DFT results

Hf3Zr5C4S2O2 in Pm by vdW-DF2 (remark: doubtful: it includes the strain energy of another functional's geometry) -> energy of mixing from Zr4C2SO and Hf4C2SO in the R-3m structure -1.468 meV/atom